Calculated properties

Calculations on CuAl₂AsSe₂ (space group No. 119) with HSE06 hybrid DFT yield a formation energy from the elements of -0.7 eV/atom.
With HSE06 hybrid DFT, we obtain for RuCo₂Al₃ (space group No. 123) a calculated bandgap energy of 0.0 eV.
Calculations on CaLaPd₆Au₄ (space group No. 71) with DFT (PBEsol) (remark: without LO-TO splitting) yield a highest phonon wavenumber at q = 0 (without LO–TO splitting) of 252 cm^-1.
Calculations on ordered Ta₂W₀.₅Mo₀.₅ (space group No. 123) with vdW-DF3-opt1 (remark: without LO-TO splitting) yield a highest phonon wavenumber at q = 0 (without LO–TO splitting) of 217 cm^-1.
With DFT (PBEsol), we obtain for NbV₂RuN₄ (space group No. 156) a K0 of 341 GPa.
With PET-OMAD-S (machine-learned potential), we obtain for InGaPSb (space group No. 17) a formation energy from the elements of -0.1 eV/atom.
Calculations on SrBaNI (space group P-3m1) with PET-MAD-S 1.6 (machine-learned potential) yield a formation energy from the elements of -1.4 eV/atom.
With HISS+SOC, we obtain for InSbTe₄ (space group No. 12) an average DOS within approximately ±0.2 eV of the Fermi level of 0.463 states/eV per atom.